BiScSTe2, sheet / r²SCAN (remark: doubtful) / electron affinity: 5.06 eV
HAuO2 (#31), at 10 GPa / GGA-PBE / density of states within about 0.2 eV of the Fermi level: 0.393 states/eV per atom
MoReS2Se2, sheet, +0.5% biaxial strain in its plane / GGA-PBE (remark: doubtful) / work function: 4.72 eV
PbTi2NbO6 (#123) / MACE-MPA-0 (machine-learned potential) / volume: 12.2 Å³/atom
CsK2 (P63/mmc), -2% biaxial strain in the (0001) plane / MACE-MPA-0 (machine-learned potential) / energy relative to the unstrained cell: 2.004 meV/atom / mean in-plane stress, positive in tension: -0.183 GPa
Pb2ZnI6 (P3m1) / LDA (remark: doubtful: it includes the strain energy of another functional's geometry) / formation energy: -0.86 eV/atom
V2CN (P-3m1), +2% uniaxial strain along [0001] / GGA-PBEsol / volume: 8.8 Å³/atom
cubic perovskite KMgF3, +1% biaxial strain in the (001) plane / PET-OMAD-S (machine-learned potential) / energy relative to the unstrained cell: 1.188 meV/atom / mean in-plane stress, positive in tension: 1.461 GPa